First-principles data

the lutetium tantalum niobium oxide Lu6TaNbO14 [C2/m] was studied in DFT (PBE) (remark: doubtful: the cell and its end members may not have kept one structure), where its energy of mixing from Lu3NbO7 and Lu3TaO7 in the Cmcm structure equals 0.092 meV/atom.